Simulation summary

Crystal	Case	Theory	Remark	Result
slab of Si(111) whose top-layer atoms are each capped with one H	etch step (*Si)3Si(NH2) + HF(g) → (*Si)2SiF(NH2) + *SiH (HF breaking the Si-Si back bond), simulation box with 1.15 nm² in-plane area	RPBE//r2SCAN+rVV10	not checked against measurements	ΔE<sub>ads</sub> prior to reaction (< 0 when bound) -0.30 eV; energy change on forming the product from the separated reactants 0.13 eV
amorphous SiO2 with 4.1 F per nm²	ligand transfer F* + Hhfac → hfac* + HF, which hands hfac to a top Si atom (originally bonded to 3 O and 1 F), 1.45 nm² cell	RPBE//r2SCAN+rVV10	not checked against measurements; one patch of a glass that a learned potential made	ΔE<sub>ads</sub> before reaction (negative if bound) 0.33 eV; ΔE<sub>r</sub> from isolated reactants to desorbed products 1.47 eV; final-state energy before desorption, relative to the separated reactants 1.43 eV; ΔE<sub>des</sub> of the gaseous product 0.04 eV
H-covered 4H-SiC(0001) with bilayer steps	reaction SiH2Cl2(g) + H* → SiH2Cl* + HCl(g) (exchange with a surface group; the two bonds swap partners) at a surface C atom at a step's edge, 2.62 nm² cell	RPBE//r2SCAN+rVV10	not checked against measurements	adsorption energy of the reactant before it reacts (negative values mean binding) 0.17 eV; reaction energy after desorption of the gaseous product, relative to the separated reactants 1.68 eV; product-complex energy relative to the separated reactants (products adsorbed, not yet desorbed) 1.78 eV; energy of desorption of the gaseous product -0.10 eV
HfF<sub>4</sub> in the amorphous phase	ligand transfer F* + SiCl4 → Cl* + SiFCl3, which hands Cl to a top Hf atom (originally bonded to 6 F), periodic surface cell, 1.39 nm² in area	RPBE//r2SCAN+rVV10	not checked against measurements; one site of one small amorphous model	ΔE<sub>ads</sub> before reaction (negative if bound) 0.32 eV; ΔE<sub>r</sub> from isolated reactants to desorbed products -0.13 eV; final-state energy before desorption, relative to the separated reactants 0.49 eV; ΔE<sub>des</sub> of the gaseous product -0.62 eV
fluorinated β-Ga2O3(010), with 11.6 F per nm²	ligand transfer F* + GeCl4 → Cl* + GeFCl3, which hands Cl to a top Ga atom (originally bonded to 3 F and 2 O), 1.37 nm² cell	rev-vdW-DF2//r2SCAN+rVV10	not checked against measurements; the surface is metastable, as it has a lower form	ΔE<sub>ads</sub> before reaction (negative if bound) -0.61 eV; final-state energy before desorption, relative to the separated reactants -0.35 eV
β-Si<sub>3</sub>N<sub>4</sub>(0001) (NH<sub>2</sub>: 6.0/nm², NH: 6.0/nm²)	reaction N-H* + SiH2(NEt2)2 → N-SiH(NEt2)2* + H2 (first ligand exchange), simulation box cross-sectional area: 1.50 nm2	rev-vdW-DF2//r2SCAN+rVV10	not checked against measurements	ΔE<sub>ads</sub> of the pre-reaction complex (negative when bound) -0.62 eV; ΔE from infinitely separated reactants to infinitely separated products -0.87 eV; ΔE<sub>rxn</sub> (separated reactants → separated products, best site found) -1.07 eV; reaction energy ΔE from non-interacting reactants to adsorbed products, desorption not included -0.93 eV; volatile by-product desorption energy 0.06 eV
otherwise clean GaN(10-10) under +3.0% in-plane strain	reaction NH3(g) + CH3* → NH2* + CH4(g) (exchange with a surface group; the molecule's H atom bonds to the surface group's C atom, and the rest of the molecule stays on the surface) at a surface Ga atom, N-H at a neighbouring site, 1.40 nm² periodic surface cell	RPBE//r2SCAN+rVV10	not checked against measurements	adsorption energy of the reactant before it reacts (negative values mean binding) -0.93 eV; reaction energy after desorption of the gaseous product, relative to the separated reactants 0.09 eV; product-complex energy relative to the separated reactants (products adsorbed, not yet desorbed) 0.26 eV; energy of desorption of the gaseous product -0.16 eV
otherwise Cl-saturated Si(001)(2×1)	reaction SiCl2(g) → SiCl2* (addition to dangling bonds; the Si atom bridges the two sites) at the two atoms of one dimer (bare Ge and bare Ge), slab model with a 2.36 nm² lateral cell	HSE06-D3(BJ)//r2SCAN+rVV10	not checked against measurements; one of the step's bonds has already formed	adsorption energy of the reactant before it reacts (negative values mean binding) -1.56 eV
otherwise H-saturated Si(001)(2×1)	reaction SiH2Cl2(g) → SiH2Cl* + Cl* (dissociative adsorption; SiH2Cl goes to the As atom and Cl to the Si atom) at the two atoms of one dimer (bare Si and bare As), slab model with a 2.36 nm² lateral cell	HSE06-D3(BJ)//r2SCAN+rVV10 with a ωB97M-V cluster correction	not checked against measurements	adsorption energy of the reactant before it reacts (negative values mean binding) -0.43 eV
clean m-ZrO<sub>2</sub>(-111)	etch step CH3F(g) → CH3 (on 1 O) + F (on 1 Zr) (CH3F breaking its C-F bond), periodic surface cell, 1.33 nm² in area	HSE06-D3(BJ)//r2SCAN+rVV10	not checked against measurements	ΔE<sub>ads</sub> before reaction (negative if bound) -0.67 eV; energy of the product relative to the separated reactants -1.93 eV
clean Si<sub>0.25</sub>Ge<sub>0.75</sub>(001)-(2×1)	reaction SiH2Cl2(g) → SiHCl2* + H* (dissociative adsorption) at the two atoms of one dimer (bare Si and bare Si), slab model with a 2.51 nm² lateral cell	RPBE//r2SCAN+rVV10	not checked against measurements; one random arrangement of the alloy	adsorption energy of the reactant before it reacts (negative values mean binding) 0.30 eV; E(product) − E(separated reactants) -1.57 eV
2×2-reconstructed AlN(0001) surface with N adatoms and H coverage	reaction Al(CH3)3(g) + H* → Al(CH3)2* + CH4(g) (exchange with a surface group; the molecule's C atom bonds to the surface group's H atom, and the rest of the molecule stays on the surface) at a surface N adatom, slab model with a 1.00 nm² lateral cell	rev-vdW-DF2//r2SCAN+rVV10	not checked against measurements	adsorption energy of the reactant before it reacts (negative values mean binding) -1.55 eV; reaction energy after desorption of the gaseous product, relative to the separated reactants -1.27 eV; product-complex energy relative to the separated reactants (products adsorbed, not yet desorbed) -1.44 eV; energy of desorption of the gaseous product 0.18 eV
clean ZnO(10-10) (wurtzite)	reaction SiMe3(NMe2) → SiMe3* + NMe2* (dissociative adsorption), slab model with a 1.34 nm² lateral cell	HSE06-D3(BJ)//r2SCAN+rVV10	not checked against measurements	adsorption energy of the reactant before it reacts (negative values mean binding) -1.65 eV; reaction energy relative to the separated reactants, product at the best site found -1.69 eV
Ge(100)(2×1) with two Cl atoms per dimer (one on each Ge)	etch step (*Ge)2(*GeCl)GeCl + NH3(g) → (*Ge)2(*GeCl)Ge(NH2) + HCl(g) (NH3 replacing Cl), simulation box with 1.28 nm² in-plane area	HSE06-D3(BJ)//r2SCAN+rVV10 with a ωB97M-V cluster correction	not checked against measurements	ΔE<sub>ads</sub> prior to reaction (< 0 when bound) -0.37 eV; relative energy of the separated products (separated reactants = 0) 0.59 eV; adsorbed product complex energy with respect to the isolated reactants 0.42 eV; desorption energy E<sub>des</sub> of the volatile product 0.16 eV
TiN(111), with a full layer of O in the places of the next N, and H on one O in three	reaction O-H* + SiMe3(NMe2) → O-SiMe3* + HNMe2 (first ligand exchange), slab model with a 0.93 nm² lateral cell	rev-vdW-DF2//r2SCAN+rVV10	not checked against measurements	adsorption energy of the reactant before it reacts (negative values mean binding) -1.12 eV; reaction energy after desorption of the gaseous product, relative to the separated reactants -0.66 eV; reaction energy ΔE, separated reactants → separated products, at the most favorable site found -0.85 eV; product-complex energy relative to the separated reactants (products adsorbed, not yet desorbed) -1.15 eV; energy of desorption of the gaseous product 0.49 eV